Within r2SCAN, NpSm₃N₄ (P2/c, #13) is found to have a mean atomic volume of 16 Å³/atom.